DFT results

Calculations on Y2PtAu3Al4 (space group P-4m2) with DFT (r2SCAN) yield a Fermi-level density of states g(E_F) in the presence of SOC of 0.41 per eV per atom.
Calculations on Mg2Na3O6Tc (space group #12) with r2SCAN shifted to the HSE06 gap yield a RI (long-wavelength limit) of 2.26, a high-frequency relative permittivity of 5.12, a refractive index at a wavelength of 589 nm of 1.61, a birefringence Δn at long wavelengths of 0.491, an optical birefringence at 589 nm of 1.366 and a direct absorption onset at α = 1 μm⁻¹ of 1.62 eV.
With DFT (r2SCAN), we obtain for Y3Ru2Ge3 (space group Cmcm) a Ge 4p orbital occupancy per atom of 2.9 and an occupied Ge 4p band centre relative to E_F of -2.92 eV.
Calculations on Cu3Ni2Pd (space group #166) with DFT (r2SCAN) yield a magnetic moment of 0.19 μB per atom.
With DFT (r2SCAN), we obtain for AsPt8Sr2 (space group #38) a bare conduction-electron plasma energy E_p of 3.53 eV, a minimum unscreened ħω_p over polarizations of 2.74 eV, a lowest plasmon energy of 12.52 eV, a −ε′/ε″ (633 nm) of 0.34, a solar absorptance of an opaque sample of 37 % and a fraction of daylight transmitted by a 10-nm-thick film of 24 %.
Calculations on Ir2PtRh2 (space group #164) with DFT (r2SCAN) yield a reflectivity for light of wavelength 450 nm of 71 %, a reflectivity for light of wavelength 550 nm of 77 %, a reflectivity for light of wavelength 633 nm of 77 % and a reflectivity for light of wavelength 650 nm of 77 %.
With DFT (r2SCAN), we obtain for AgAu2Ba8Pd (space group #10) an elastic constant C46 of 0.0 GPa.
With DFT (r2SCAN), we obtain for GaRh2Zn2 (space group #127) a C_abs/V of a small sphere in water (400–700 nm) of 19 μm²/μm³ and a C_abs/V of a small sphere in water (700–1350 nm) of 3.1 μm²/μm³.